Formula; Space group; Case; Theory; Result
zirconium titanium tantalum nitride Zr3Ti2TaN6; C2/m; (0 1 0) surface plane, 4.7 Å film; r²SCAN+SOC; electronic DOS in a window of about ±0.2 eV centered on the Fermi energy 0.547 states/eV per atom
Ca-Mg-Al compound CaMg8Al4; C2/m; -; AM05; electronic DOS in a window of about ±0.4 eV centered on the Fermi energy 0.404 states/eV per atom
Mg-Y-Au-Cu compound Mg3Y3Au2Cu; P31m; neutral missing gold atom, 27-atom cell; SOGGA11; electronic DOS in a window of about ±0.4 eV centered on the Fermi energy 0.778 states/eV per atom
potassium tin fluoride K2SnF6; P-3m1; -; SevenNet-l3i5 (machine-learned potential); ΔHf -2.79 eV/atom
Ta2InSe2S2; Imm2; (1 0 0) surface plane, 5.1 Å film; r²SCAN+SOC; electronic DOS in a window of about ±0.2 eV centered on the Fermi energy 0.304 states/eV per atom
Mg-Ga compound MgGa12; Im-3; neutral missing magnesium atom, 52-atom cell; HSE06; electronic DOS in a window of about ±0.4 eV centered on the Fermi energy 0.326 states/eV per atom
RbGeF2Cl; P21/m; (0 1 0) surface plane, 15.0 Å film; vdW-DF-C09; conduction band minimum below the vacuum level 2.19 eV
Cu2CdSnS4; Pmn21; Bi substituting for Cd, 1 in 4; r2SCAN; "cell length a 7.926 Å; cell parameter along the b axis 6.661 Å; c 6.541 Å; average distance from the dopant site to its 4 nearest neighbors 2.716 Å; ΔV_atom/V_atom 1.792 %"
hafnium nickel arsenide Hf2Ni9As; P4/mmm; molybdenum dopant on a hafnium site, 1 in 8; r2SCAN; "cell length a 3.652 Å; c 10.85 Å; average distance from the dopant site to its 12 nearest neighbors 2.534 Å; ΔV_atom/V_atom -0.573 %"
nickel tantalum oxide NiTa2O6; P42/mnm; molybdenum dopant on a nickel site, 1 in 4; AM05; "net μ_spin per cell 7.908 μB; largest single-site spin moment (m_max) 2.124 μB"
Cs2NH5; Cm; (0 1 0) surface plane, 8.8 Å film; HSE06; calculated minimum direct band gap 3.294 eV
Y-Ni-Al compound Y2NiAl8; P4/mmm; -; LDA; electronic DOS in a window of about ±0.4 eV centered on the Fermi energy 0.321 states/eV per atom
Sr2ScO3Cl; P4/nmm; -; PBEsol; ΔHf -3.13 eV/atom
Al3InAsSb3; Cm; -; r2SCAN; "D_calc 4.550 g/cm^3; ⟨dNN⟩ 2.577 Å; cell length a 8.708 Å; cell parameter along the b axis 8.688 Å; c 7.506 Å; angle β between the conventional lattice vectors a and c 125.2 deg"
zinc molybdenum nitride ZnMoN2; P63/mmc; (11-20) surface plane, 5.8 Å film; r2SCAN; "⟨dNN⟩ 1.912 Å; vertical distance between the film's topmost and bottommost nuclei 4.606 Å; shortest interatomic distance d_min 1.856 Å"
Ge3C2; Imm2; (110) surface, 4.9 Å film; LDA; electronic DOS in a window of about ±0.2 eV centered on the Fermi energy 0.337 states/eV per atom